| crystal | space group | case | functional | remark | result |
|---|---|---|---|---|---|
| Cd3ZnS2Se2 | P3m1 | - | r²SCAN | - | lattice parameter a 4.146 Å; unit cell dimension c 13.76 Å; calculated density 5.064 g/cm³; average nearest-neighbor distance ⟨d<sub>NN</sub>⟩ 2.518 Å |
| tetragonal Zn<sub>3</sub>Zr<sub>2</sub>Hf | I4/mmm | I4/mmm-type order, 67% pairs of dissimilar atoms | PET-OMAD-S (machine-learned potential) | - | speed of sound (shear waves, polycrystal) 2.049 km s⁻¹; θ<sub>D</sub> from elastic constants 263.4 K |
| tetragonal MnCo<sub>4</sub>Fe<sub>5</sub> | P4/mmm | - | PBEsol | - | DOS near E<sub>F</sub> (about ±0.2 eV) 0.902 states/eV per atom; spin polarization P close to the Fermi level -24.03 %; maximum spin magnetic moment on a single atom 2.708 μ_B |
| monoclinic GaBi<sub>2</sub>SbTe<sub>6</sub> | Pm | - | LDA | - | DOS near E<sub>F</sub> (about ±0.2 eV) 0.124 states/eV per atom |
| KCuIn2Se4 | I-42m | - | HSEsol | - | calculated minimum direct band gap 0.683 eV |
| monoclinic VNb<sub>2</sub>Ta<sub>3</sub>As<sub>3</sub>P<sub>3</sub> | C2 | uniaxial [001] strain of +3% | PET-OMat-S (machine-learned potential) | - | energy difference ΔE with respect to the unstrained lattice 12.44 meV per atom; uniaxial stress (tension positive) 7.754 GPa |
| AuInGeSe2S2 | C2 | -1.6% uniaxial strain along [100] | BLYP | - | calculated minimum direct band gap 0.765 eV |
| WNbSi4C6 | P3m1 | - | SevenNet-0 (machine-learned potential) | - | formation enthalpy -0.06 eV/atom |
| tetragonal Al<sub>2</sub>Ag<sub>2</sub>Y | I4/mmm | - | HSE06 | - | DOS near E<sub>F</sub> (about ±0.2 eV) 0.371 states/eV per atom |
| tetragonal Al<sub>5</sub>Ag<sub>2</sub>Ti | I4/mmm | - | PBEsol | - | DOS near E<sub>F</sub> (about ±0.2 eV) 0.253 states/eV per atom; Voigt–Reuss–Hill shear modulus 61.71 GPa; Young's modulus (Voigt–Reuss–Hill average) 155.7 GPa; elastic stiffness coefficient c<sub>11</sub> 188.1 GPa; elastic stiffness coefficient c<sub>12</sub> 75.04 GPa; elastic stiffness coefficient c<sub>13</sub> 79.81 GPa |
| tetragonal Al<sub>4</sub>CoRu<sub>3</sub> | I4/mmm | (110) biaxial strain, ε = +1.5% | MACE-MPA-0 (machine-learned potential) | - | cell volume per atom 13.4 Å³/atom |
| orthorhombic In<sub>2</sub>Se | Pnnm | at p = 4 GPa | HLE17 | - | DOS near E<sub>F</sub> (about ±0.4 eV) 0.272 states/eV per atom |
| tetragonal AuV | P4/mmm | uniaxial [001] strain of -1.5% | r²SCAN | - | calculated density 13.52 g/cm³; maximum first-shell Au–neighbour separation r<sub>max</sub> 2.801 Å; average lateral strain 0.788 % |
| orthorhombic FeWB<sub>2</sub> | Pnma | - | TASK | - | calculated band gap 0.00 eV |
| monoclinic Pt<sub>3</sub>SnSe<sub>8</sub> | C2/m | - | r²SCAN+D3(BJ) | - | cell volume per atom 22.7 Å³/atom |
| trigonal Sn<sub>2</sub>AgCo | P-3m1 | - | PBEsol | without LO-TO splitting | ω<sub>max</sub>(Γ) 227 cm^-1 |
| trigonal Mn<sub>3</sub>Zn<sub>3</sub>Se<sub>2</sub>Te<sub>4</sub> | P3m1 | - | SevenNet-0 (machine-learned potential) | - | bulk elastic modulus 43 GPa |
| monoclinic Sn<sub>2</sub>Te | C2/m | - | PBEsol | - | formation enthalpy -0.11 eV/atom |
| V2Ga | Cmcm | - | LDA | - | cell volume per atom 12.9 Å³/atom |
| tetragonal GaMoNb<sub>4</sub> | P4/mcc | - | HSE06 | - | DOS near E<sub>F</sub> (about ±0.4 eV) 0.751 states/eV per atom |
| trigonal VTiZrN<sub>3</sub> | P3m1 | (11-20) biaxial strain, ε = -3% | PBEsol | - | calculated band gap 0.00 eV |
| tetragonal Ga<sub>2</sub>ZnTa | P4/mmm | - | MACE-MPA-0 (machine-learned potential) | - | elastic stiffness coefficient c<sub>44</sub> 60.48 GPa; Hill-averaged Poisson ratio 0.333; aggregate compressional wave velocity V<sub>P</sub> 4.666 km s⁻¹; speed of sound (shear waves, polycrystal) 2.333 km s⁻¹; θ<sub>D</sub> from elastic constants 310.6 K |
| trigonal MoLiRbO<sub>4</sub> | P31c | (0001) biaxial strain, ε = -0.5% | r²SCAN | doubtful | effective mass of electrons 4.29 m_0 |
| orthorhombic Ga<sub>3</sub>PtY<sub>4</sub> | Imm2 | - | OFR2 | - | DOS near E<sub>F</sub> (about ±0.2 eV) 0.668 states/eV per atom |